DFT results

PBEsol run on In2AlAsSb2 (space group I-4m2) (remark: doubtful: the gap is so narrow that the bands may be crossed or inverted) finished: calculated energy gap = 0.03 eV
PET-MAD-S 1.6 (machine-learned potential) run on tetragonal TlLi₂PO₄ (space group I4̄2m, no. 121) finished: cell volume per atom = 12.4 A^3/atom
PBEsol run on 8H-silicon carbide (space group P6₃mc, no. 186), under uniaxial strain of +3% in the [0001] direction finished: lowest Γ-point phonon frequency excluding acoustic modes (imaginary reported as negative) = 107.9 cm⁻¹, orientation-averaged phonon thermal conductivity at room temperature = 281.9 W/mK, 300 K lattice thermal conductivity (LTC) transverse to the c axis = 316.8 W/mK, lattice thermal conductivity in the c direction at room temperature = 212.0 W/mK, Tr(κL)/3 at room temperature with zero isotopic mass variance = 316.2 W/mK [expt.: unstrained SiC (4H, P63mc): thermal conductivity 345 W/(m K) (single crystal, along c, 300 K, semi-insulating); unstrained SiC (hexagonal α, P63mc): thermal conductivity 490 W/(m K) (single crystal, in the basal plane, 298 K); unstrained SiC (phase not stated): thermal conductivity 4.9 W/(cm K) (substrate)]
PBEsol run on tetragonal GaPdLa₂ (space group P4/mmm, no. 123) finished: elastic Debye temperature θD = 180.1 K
r2SCAN+D3(BJ) run on tetragonal AlGaCu₂Se₄ (space group I4̄, no. 82), applied [110]–[001] shear of +1.8% finished: E_strained − E_unstrained = 0.953 meV atom⁻¹, shear stress component = 0.793 GPa
PBEsol run on orthorhombic NbTa₂B₄ (space group Immm, no. 71) finished: cell volume per atom = 10.2 A^3/atom
PBEsol run on WCoAl5 (space group P4/mmm) finished: electronic DOS in a window of about ±0.2 eV centered on the Fermi energy = 0.614 states/eV per atom, Hill shear modulus = 68.96 GPa, Young's modulus E in the Hill approximation = 178.2 GPa, elastic stiffness c11 = 215.9 GPa, elastic stiffness c12 = 94.29 GPa, elastic stiffness c13 = 103.6 GPa
r2SCAN run on trigonal CoLaPoO₆ (space group P312, no. 149), +1.5% (0001) biaxial strain finished: εs = 16.1